| crystal | system | method | remark | result |
|---|---|---|---|---|
| Co substituting for Al at the Σ3 (112)[1-10] symmetric tilt grain boundary in CsCl-type NiAl | 4.98 solute atoms per nm² | r²SCAN | the solute changed the boundary's structure; the functionals differ on the solute's moment | Co dopant magnetic moment 1.53 μB |
| Si(OSiH₃)₂(SiH₃)–SiH₃ in an aqueous environment | before any attack on the bond shown by the dash | B3LYP-D4/C-PCM | - | Si–Si(leaving group) distance 2.352 Å |
| Pca2_1 ZrO₂ (010) slab in vacuum (6 cation layers) | polar axis c, with 2 H2O taken up on each face per 27 Å² cell | r2SCAN on r2SCAN+rVV10 geometries | not checked against measurements; sensitive to the arrangement of H | absolute difference in E_vac between the top and bottom surfaces 0.00 eV |
| atomic C adsorbed on Si/Ti-terminated C54-TiSi2(131) (axes a < b < c) | - | r2SCAN+rVV10//rev-vdW-DF2 | the same calculation in rev-vdW-DF2 missed its lab check; the surface itself rearranges | formation energy (reference species: CH₄(g), H₂(g)) 1.87 eV |